Formula  Symmetry  System  Functional  Remark  Result
Ge2SeS  -  sheet  rev-vdW-DF2  -  ionization potential (IP) 4.4 eV
Zn$_6$S$_2$Se$_3$Te  Cm, no. 8  uniaxially strained by -2.4% along [010]  PBEsol  doubtful  orientationally averaged effective hole mass (harmonic average) 0.460 m0
BaSrW$_2$O$_8$  I$\bar{4}$, no. 82  -  PET-OMat-S (machine-learned potential)  without LO-TO splitting  highest phonon wavenumber at q = 0 (without LO–TO splitting) 868 cm^-1
ZrTiO$_4$  I$\bar{4}$m2, no. 119  -2% (001) biaxial strain  PBEsol  doubtful  softest optical mode frequency at q = 0 (negative if unstable) 27.22 cm^-1
NiPS$_3$  -  two-dimensional structure  PBE+U  not the ground state  ionization potential (IP) 5.4 eV
delafossite CuInO2  R-3m  -  r²SCAN+SOC  -  computed direct band gap 1.138 eV
GaN  P$\bar{6}$m2, no. 187  -  r²SCAN+D4  -  D(E$_F$) 0.186 states/eV per atom; mean carrier speed at the Fermi energy 5.035 10⁵ m/s; relative energy vs. the wurtzite polymorph 1007 meV atom⁻¹
GeSiO4  Cmmm  +3.38% shear strain between [001] and [100]  PBEsol  -  average distance from each atom to its closest neighbor 1.804 Å; shortest O nearest-neighbour distance 1.798 Å; longest O–neighbour distance in the first coordination sphere 1.926 Å
Al$_2$PSb  P3m1, no. 156  -  HSE06  -  computed direct band gap 1.204 eV
MnFe4Pt2Ni3  Pm  -  PBEsol  -  DOS near E$_F$ (about ±0.2 eV) 0.745 states/eV per atom; spin polarization P close to the Fermi level -38.66 %; highest spin moment of any atom 3.158 Bohr magnetons
Co2RuSi  Fm-3m  -  PBE+D2  -  DOS near E$_F$ (about ±0.2 eV) 1.210 states/eV per atom; mean carrier speed at the Fermi energy 2.420 10⁵ m/s; spin polarization P close to the Fermi level -54.18 %; highest spin moment of any atom 1.398 Bohr magnetons
ScInN2  C2/m  -  PBE  -  atomic volume 12 Å³ per atom